Calculated properties

At the ωB97M-V//ωB97X-D3(BJ) level, the gas-phase dissociation Mo(tBu)F5⁻ → MoF5⁻ + tBu (remark: not checked against measurements) shows a dissociation energy at 0 K of 1.05 eV.
According to ωB97M-V//ωB97X-D3(BJ), the gas-phase ion-pair formation e⁻ + GaMe2Cl → GaMeCl⁺ + CH3⁻ + e⁻ (remark: not checked against measurements) has a thermochemical threshold energy at 0 K of 10.10 eV.
At the B3LYP-D4/C-PCM level, the second intermediate in the aqueous oxidation of the Ge-Si bond of Ge(SiH3)2F-SiH3 (a cluster model of SiGe) by HO2⁻ (3 further explicit waters, etchant at 1 mol/L, multistep oxidation; at this point: with the bond broken and nothing in its place) shows a Ge-Si distance (bond to the leaving group) of 4.399 Å.
According to r2SCAN+rVV10//rev-vdW-DF2, the reaction OSiO* → SiO* + O* on Ni/Si-terminated NiSi(111) (remark: the same calculation in rev-vdW-DF2 missed its lab check; the barrier may be too low, as DFT didn't follow the whole path) has an activation barrier from the adsorbed reactant of 0.49 eV.
At the a mean-field microkinetic model on optB88-vdW//rev-vdW-DF2 (worse than guessing on published processes) level, Mo deposition on Mo(321) by thermal ALD (first pulse Mo((CH₃)₃CN)2(N(CH₃)₂)2, second pulse HCOOH) (doses: 10 Pa for 2 s then 100 Pa for 10 s, with 5 s purges) (remark: this model missed its lab check; every site acts as a step edge in the model; the model has no sink for the precursor's carbon, so any that stays limits growth; saturation is unsure, as dense layers rebuild the surface; no growth of Mo, with solid MoO2 favoured; that may be false, as this functional puts deposition too far uphill) shows a net Mo growth per cycle (300 °C) of 0.092 atoms/nm².
At the HSE06 level, a Si vacancy near the interface of SiO2 on the polar faces of 4H-SiC (model 4) (3.8 Å into the 4H-SiC from interface 2, the C face, (000-1), of 4H-SiC against SiO2, at a site bonded to 4 C) (remark: one site in one model; the defect moves or rebonds away from this site; this method missed its lab check) shows an isotropic C-13 hyperfine coupling of the atom with the most spin (charge state +1) of 159.2 MHz.
According to ωB97M-V//r2SCAN+rVV10, H₂O at the H-terminated 4H-SiC(0001̄) surface, one H atom per topmost C (adsorbed as the whole molecule, 1.02 per square nanometre) (remark: not checked against measurements) has an adsorption energy (negative if bound) of -0.15 eV.
At the r2SCAN-D4//ωB97X-D3(BJ) level, the gas-phase protolysis Ir(MeCp)(chd) + HCOOH → Ir(HCOO)(chd) + MeCpH (MeCpH: 1-methylcyclopentadiene, chd: 1,3-cyclohexadiene) (remark: the same calculation in ωB97M-V missed its lab check on activation energies; the saddle lies below the separated products) shows an activation enthalpy at 298 K (from separated reactants, singlet path) of 96.7 kJ/mol.
At the PBEsol level, randomly placed Ir atoms on Si sites in IrSi in Pnma (3.0 per 100 lattice sites, or 6% of the Si sites) (remark: a cell changed shape, which a film might not allow) shows a density of states at the Fermi level of 0.39 states/(eV atom).
According to RPBE on rescaled r2SCAN geometries, the Mn_Al-N_i pair in Al in Fm3̄m (supercell size: 108 sites) (remark: not checked against measurements; takes r2SCAN's k-mesh correction, which is too large for this functional; may not be converged with the k-mesh) has a binding energy (of the most stable configuration found, positive if they attract) of 0.078 eV.
According to r2SCAN, boron at the coincidence-lattice interface between Rh(111) and the N-terminated (0001̄) face of wurtzite-structure AlN (most energetically favourable site, 1 impurity atom per 0.75 nm², cell matching 4:3, misorientation 30°, strain on AlN -0.1%/-0.1%) (remark: an idealized interface, with no sites tried inside the AlN) has a shortest B-N distance from the solute of 1.41 Å, a shortest B-Rh distance from the solute of 1.94 Å, a Bader charge of the B solute of 1.13 e and a Voronoi volume of the B solute of 9.0 Å³.
According to CCSD(T)//ωB97X-D3(BJ), the gas-phase dissociative electron attachment e⁻ + GeMe2I2 → GeMeI2⁻ + CH3 (remark: not checked against measurements) has a thermochemical threshold energy at 0 K of 0.12 eV.